Q: What does PET-OMAD-S (machine-learned potential) give for Mg2Ir2LiZn3 (C222)?
A: The ΔH_f is -0.27 eV/atom.

Q: What does r²SCAN give for Ru on the Ir site in Sr2IrCoSi2 (P-4m2) (substituted fraction x = 1/4)?
A: The density of electronic states g(E) within roughly 0.4 eV on either side of the Fermi level is 0.519 states/eV per atom.

Q: What does HSE give for a (010) film of Bi2InSbTe6 (about 10 Å thick (on the ordered crystal's own axes), with Sc for the outermost Sb)?
A: The calculated band gap E_g is 0.00 eV.

Q: What does SevenNet-l3i5 (machine-learned potential) give for CuSn2GaO4 (C2/m)?
A: The bulk elastic modulus is 59 GPa.

Q: What does mBEEF give for BaCuSbTe3 (P2_1/m)?
A: The calculated E_g (direct) is 0.620 eV.

Task: estimate the LDA result for Ti2GaC (R-3m).
Answer: density of electronic states g(E) within roughly 0.2 eV on either side of the Fermi level 0.365 states/eV per atom and mean Fermi speed 4.108 10⁵ m/s

Task: estimate the GGA-PBEsol result for a neutral Ge vacancy (site 5 of 12) in SnGe12Si3 (P3m1) (64-atom cell, from the pure elements) (remark: doubtful).
Answer: defect formation enthalpy ΔH_f 2.14 eV

Task: estimate the GGA-PBEsol result for VHfTaC3 (P3m1).
Answer: density of electronic states g(E) within roughly 0.4 eV on either side of the Fermi level 0.366 states/eV per atom

Q: What does PET-OMat-S (machine-learned potential) give for MgTi (101) (P4/nmm) (thickness t = 13.7 Å)?
A: The specific surface energy is 1.24 J m⁻².

Task: estimate the GGA-PBEsol result for RbK3ZnP2 (R3m).
Answer: electron effective mass m* 0.27 m₀

Task: estimate the HSE result for Bi substituting for Se (site 1 of 2) in MgGaAlSe2Te2 (P1) (1 in 10).
Answer: calculated max. energy gap near E_F 1.111 eV, calculated energy gap between occupied and unoccupied states 1.111 eV, net spin magnetisation per cell 1 μB and highest spin moment of any atom 0.313 μB

Task: estimate the PET-OMat-S (machine-learned potential) result for YbNi2Sn (Pm-3m).
Answer: ΔH_f -0.36 eV/atom

Task: estimate the AM05 result for Ca2Ir4Ga3Sn (P-4m2).
Answer: density of electronic states g(E) within roughly 0.4 eV on either side of the Fermi level 0.422 states/eV per atom

Q: What does r²SCAN+D3(BJ) give for a neutral Ta vacancy in TaS2H (R3m) (28-atom supercell)?
A: The average outward relaxation of the first-neighbor shell around the defect is -0.127 Å and the maximum host-atom displacement is 0.128 Å.

Task: estimate the r²SCAN result for Si substituting for P (site 4 of 6) in Ga5Al3P6As2 (Cm) (1 in 12).
Answer: substitution energy E_sub 2.02 eV

Q: What does GGA-PBEsol give for a neutral Au vacancy (site 3 of 4) in Au4InSi (P-1) (36-atom supercell) (remark: doubtful: the result may have an error that comes from the set-up or the analysis)?
A: The average outward relaxation of the first-neighbor shell around the defect is -0.168 Å.

Q: What does r²SCAN give for Cu2GeS3 (010) (Imm2) (thickness t = 22.1 Å)?
A: The EA is 4.77 eV.

Task: estimate the PET-MAD-S 1.6+D3(BJ) (machine-learned potential) result for I on the S site (site 3 of 6) in Bi3InS6 (Cm) (substituted fraction x = 1/18).
Answer: substitution energy E_sub 0.08 eV

Task: estimate the GGA-PBEsol result for the (100) surface of Hf2PdSi2 (C2/m) (17.9 Å film).
Answer: electron work function 4.21 eV

Task: estimate the HSE result for BeHgS2 (100) (Pna2_1) (thickness t = 6.4 Å).
Answer: calculated band gap E_g 3.02 eV

Q: What does GGA-PBEsol give for a neutral Mn-on-Rh antisite in Ca2MnRh3 (R-3m) (36-atom cell)?
A: The density of electronic states g(E) within roughly 0.4 eV on either side of the Fermi level is 0.746 states/eV per atom, the near-E_F spin polarization is -2.35 %, the net spin magnetisation per cell is 3.642 μB and the highest spin moment of any atom is 3.284 μB.

Task: estimate the HSE result for CsTlCu2Cl4 (010) (I222) (thickness t = 11.9 Å).
Answer: calculated band gap E_g 4.42 eV

Task: estimate the GGA-PBEsol result for Ni3Pd3C2 (C2).
Answer: average volume per atom 11.2 Å³/atom

Task: estimate the PBEsol+DMFT result for a (110)-oriented film of Ir2CoZn (roughly 8 Å in thickness, outermost Co sites occupied by Ru).
Answer: largest long-lived d-shell local moment in the paramagnetic state 0.604 μB, maximum short-time (τ = 0) d-shell moment 1.570 μB and ratio of the quasiparticle effective mass to the band mass 1.338